Simulation summary

At the r²SCAN level, the Si₂N dangling-bond center near the Si(001)–Si₂N₂O interface after H addition (d_int = 4.6 Å (in a-Si₂N₂O, from interface #1)) (remark: one site in one model; a lower structure may be missing; not checked against measurements) shows a binding energy (positive if bound) relative to interstitial H 4.5 Å into the amorphous Si2N2O (Fermi level at the VBM of Si) of 0.72 eV, a binding energy (positive if bound) relative to interstitial H 4.5 Å into the amorphous Si2N2O (Fermi level at mid-gap of Si) of 0.72 eV and a binding energy (positive if bound) relative to interstitial H 4.5 Å into the amorphous Si2N2O (Fermi level at the CBM of Si) of 0.72 eV.